Computed values

tetragonal Na2GaH5 [#123], on the lattice of Na2AlH5; HSE; average nearest-neighbour interatomic distance: 1.940 Å; mean distance between the gallium site and the 6 closest atoms: 1.737 Å
monoclinic V2O5 [#15], on the lattice of Ta2O5; r²SCAN; average nearest-neighbour interatomic distance: 1.696 Å; mean distance between the vanadium site and the 6 closest atoms: 2.007 Å
orthorhombic Cu2Se3 [#63], +2.4% biaxial strain in the (010) plane, other dimensions held; r²SCAN+rVV10; average nearest-neighbour interatomic distance: 2.417 Å; minimum first-shell distance around Cu: 2.457 Å; d_max from Cu to its first coordination shell: 2.704 Å
orthorhombic O [#63]; HSE06+D3 (remark: doubtful: two programs disagree under rev-vdW-DF2); average nearest-neighbour interatomic distance: 1.207 Å
monoclinic CuAgGeS3 [#8], -2.25% biaxial strain in the (001) plane, other dimensions held; GGA-PBEsol; average nearest-neighbour interatomic distance: 2.238 Å; minimum first-shell distance around Ag: 2.437 Å; d_max from Ag to its first coordination shell: 2.470 Å
FeHg2SeTe2 [C2/m]; GGA-PBEsol (remark: doubtful: the cells may differ in a second way, such as a distortion that only some of them made, so their differences needn't come from the stated change); average nearest-neighbour interatomic distance: 2.593 Å; length of lattice vector a: 7.157 Å; lattice parameter b: 12.52 Å; c-axis lattice parameter: 7.073 Å; ∠(a, c) of the conventional cell: 113.8 °; mean distance between the mercury site and the 6 closest atoms: 3.016 Å
TiAg2Al5 [I4/mmm], on the lattice of TiCo2Al5; r²SCAN; average nearest-neighbour interatomic distance: 2.621 Å; mean distance between the silver site and the 12 closest atoms: 2.672 Å
rhombohedral AlCl3 [#148], on the lattice of CoCl3; rev-vdW-DF2; average nearest-neighbour interatomic distance: 2.303 Å; mean distance between the aluminum site and the 6 closest atoms: 2.304 Å
rhombohedral LiAg2PCl6 [#146], -3% biaxial strain in the (0001) plane, other dimensions held; HSE06+D3; average nearest-neighbour interatomic distance: 2.177 Å; minimum first-shell distance around Cl: 2.019 Å; d_max from Cl to its first coordination shell: 2.545 Å
tetragonal MnRh2Ga [#139], on the lattice of VRh2Ga; r²SCAN; average nearest-neighbour interatomic distance: 2.631 Å; mean distance between the manganese site and the 12 closest atoms: 2.691 Å
monoclinic As2Te3, +3% uniaxial strain along [001], other dimensions held; r²SCAN+D3(BJ); average nearest-neighbour interatomic distance: 2.701 Å; minimum first-shell distance around As: 2.638 Å; d_max from As to its first coordination shell: 3.011 Å
Fe4PtPd3 [P4/mmm], on the lattice of Fe4CoPd3; r²SCAN; average nearest-neighbour interatomic distance: 2.611 Å; mean distance between the platinum site and the 12 closest atoms: 2.660 Å
BaZnPb2 [I4/mmm], +1.5% uniaxial strain along [110], other dimensions held; r²SCAN; average nearest-neighbour interatomic distance: 3.317 Å; minimum first-shell distance around Ba: 3.291 Å; d_max from Ba to its first coordination shell: 3.824 Å
Ga4In3P5As2 [R3m], +3% biaxial strain in the (0001) plane, other dimensions held; r²SCAN; average nearest-neighbour interatomic distance: 2.461 Å; minimum first-shell distance around P: 2.375 Å; d_max from P to its first coordination shell: 2.583 Å
Ni2Co7 [Immm], +2% biaxial strain in the (100) plane, other dimensions held; GGA-PBEsol; average nearest-neighbour interatomic distance: 2.445 Å; minimum first-shell distance around Co: 2.445 Å; d_max from Co to its first coordination shell: 2.524 Å
trigonal CaIrAlO6 [#163], on the lattice of BaIrAlO6; r²SCAN; average nearest-neighbour interatomic distance: 2.000 Å; mean distance between the calcium site and the 6 closest atoms: 2.601 Å
Mn5V3 [Cmmm], on the lattice of Mo5V3; r²SCAN (remark: doubtful); average nearest-neighbour interatomic distance: 2.647 Å; Mn-site bond distance averaged over the first neighbor shell: 2.772 Å
orthorhombic YLu2NbO7 [#63], on the lattice of LaLu2NbO7; r²SCAN; average nearest-neighbour interatomic distance: 2.090 Å; mean distance between the yttrium site and the 8 closest atoms: 2.514 Å
InSe [C2/m], +2% uniaxial strain along [100], other dimensions held; HSE06+D3; average nearest-neighbour interatomic distance: 2.671 Å; minimum first-shell distance around Se: 2.671 Å; d_max from Se to its first coordination shell: 2.689 Å
tetragonal TiW2Ge2 [#127], on the lattice of TiTa2Ge2; r²SCAN; average nearest-neighbour interatomic distance: 2.613 Å; mean distance between the tungsten site and the 6 closest atoms: 2.666 Å
orthorhombic ZrTi2C3 [#71], +1.2% shear strain between [100] and [001]; r²SCAN; average nearest-neighbour interatomic distance: 2.186 Å; minimum first-shell distance around Ti: 2.161 Å; d_max from Ti to its first coordination shell: 2.252 Å
tetragonal Nb8Al [#139], on the lattice of Nb8In; r²SCAN; average nearest-neighbour interatomic distance: 2.866 Å; mean distance between the aluminum site and the 8 closest atoms: 2.873 Å
Ag2LaSbTe3S [Pm], on the lattice of Na2LaSbTe3S; r²SCAN; average nearest-neighbour interatomic distance: 2.762 Å; Ag-site bond distance averaged over the first neighbor shell: 3.094 Å
1T'-MoTe2, +1.12% shear strain between [001] and [010]; r²SCAN+D3(BJ); average nearest-neighbour interatomic distance: 2.732 Å; minimum first-shell distance around Te: 2.694 Å; d_max from Te to its first coordination shell: 2.822 Å